Computed values

an isolated pair of neutral P and Ta atoms, lowest electronic state found, relative to the separate atoms
functional: scalar-relativistic ωB97M-V
remark: not checked against measurements
interaction energy at a separation of 0.25 Å: 10188.1 eV
interaction energy at a separation of 0.3 Å: 6472.8 eV
interaction energy at a separation of 0.35 Å: 4327.4 eV
interaction energy at a separation of 0.4 Å: 3005.8 eV
interaction energy at a separation of 0.45 Å: 2136.0 eV
interaction energy at a separation of 0.5 Å: 1536.1 eV

free pair of neutral manganese and xenon atoms, pair energy minus the sum of the isolated-atom energies, lowest state found
functional: scalar-relativistic r2SCAN
remark: not checked against measurements
interaction energy at a separation of 0.3 Å: 8416.5 eV
interaction energy at a separation of 0.35 Å: 5694.6 eV
interaction energy at a separation of 0.4 Å: 4002.7 eV
interaction energy at a separation of 0.45 Å: 2883.8 eV
interaction energy at a separation of 0.5 Å: 2078.4 eV
interaction energy at a separation of 0.6 Å: 1121.7 eV

free pair of neutral selenium and rubidium atoms, pair energy minus the sum of the isolated-atom energies, lowest state found
functional: scalar-relativistic PBE0
remark: not checked against measurements
interaction energy at a separation of 0.3 Å: 8075.4 eV
interaction energy at a separation of 0.35 Å: 5455.9 eV
interaction energy at a separation of 0.4 Å: 3793.6 eV
interaction energy at a separation of 0.45 Å: 2708.4 eV
interaction energy at a separation of 0.5 Å: 2003.8 eV
interaction energy at a separation of 0.6 Å: 1114.2 eV

an isolated pair of neutral Be and Ge atoms, lowest electronic state found, relative to the separate atoms
functional: scalar-relativistic ωB97M-V
remark: not checked against measurements
interaction energy at a separation of 0.1 Å: 8995.7 eV
interaction energy at a separation of 0.125 Å: 6250.5 eV
interaction energy at a separation of 0.15 Å: 4530.1 eV
interaction energy at a separation of 0.2 Å: 2574.4 eV
interaction energy at a separation of 0.25 Å: 1588.5 eV
interaction energy at a separation of 0.3 Å: 1051.7 eV